{"formula": "free-standing Hf0.5Zr0.5O2 slab (parent phase: tetragonal P42/nmc, orientation: (110), cation layers: 4)", "case": "indexed on a 3.6 × 3.6 × 5.2 Å cell, Hf and Zr in alternate planes, with 2 × (O replaced by 2 F) on each face per 26 Å² cell", "xc": "HSE06 on r²SCAN+rVV10 geometries", "remark": "not checked against measurements; the film left that phase as it relaxed, and what it became depends on the search; the bare film was held to its symmetry", "reaction energy relative to the bare film per O replaced by 2 F, consuming HF and releasing H2O (negative if favorable) [eV]": -2.977}